Computed values

[PET-OMat-S (machine-learned potential)] Ni₆SnGeSe₈ (space group Imm2): bulk elastic modulus = 68 GPa
[DFT-PBEsol] BaAu₃In₃ (space group Pmmn): bulk elastic modulus = 71 GPa
[DFT-PBEsol] BeHgS₂ (space group R3m): bulk elastic modulus = 70 GPa
[SevenNet-0 (machine-learned potential)] CaOF (space group C2/m): bulk elastic modulus = 68 GPa
[EAM (force field)] WCoPt₂ (space group I4/mmm): bulk elastic modulus = 240 GPa
[PET-OMat-S (machine-learned potential)] Pd3Ag2Sn (space group Cmmm): bulk elastic modulus = 121 GPa
[MACE-MPA-0 (machine-learned potential)] Zr₂PdPt₃Si₄ (space group C222): bulk elastic modulus = 180 GPa
[DFT-PBEsol] Ta₅Cr (space group Cmmm): bulk elastic modulus = 212 GPa